Computed values

| Compound | Symmetry | Case | Theory | Remark | Vertical photoluminescence energy for electron capture at charge 0 [eV] | Vertical optical ionization energy, electron to the conduction band, initial charge state -1 [eV] |
|---|---|---|---|---|---|---|
| monoclinic HfO$_2$ | P2$_1$/c, no. 14 | Li$_{\mathrm{Hf}}$ center, total spin moment of 1 μB in the 0 charge state and 0 μB in the -1 charge state | DD-r²SCAN | such values missed their lab check | 3.00 | 6.15 |